First-principles data

According to DFT-PBE, Ag₄As₂Sr [R-3m] has a magnetic moment of 0.00 Bohr magnetons per atom.

At the DFT-PBE level, LaMnC [P42/mmc] shows a magnetic moment of 0.00 Bohr magnetons per atom.

According to DFT-r2SCAN, GaSi₃Sr₂ [P6/mmm] has a magnetic moment of 0.00 Bohr magnetons per atom.

At the DFT-r2SCAN level, TlRuO3 [Pm-3m] shows a magnetic moment of 0.00 Bohr magnetons per atom.

At the DFT-r2SCAN level, O₂PdS₂Sc₂ [C2/m] shows a magnetic moment of 0.00 Bohr magnetons per atom.

According to r2SCAN+rVV10, PtAuSe3 [C2/m] has a magnetic moment of 0.00 Bohr magnetons per atom.

At the DFT-PBE level, Li5CuO2(O2)3 [Amm2] shows a magnetic moment of 0.00 Bohr magnetons per atom.

According to DFT-PBEsol, Rb₂S₅Tl₈ [P1] has a magnetic moment of 0.00 Bohr magnetons per atom.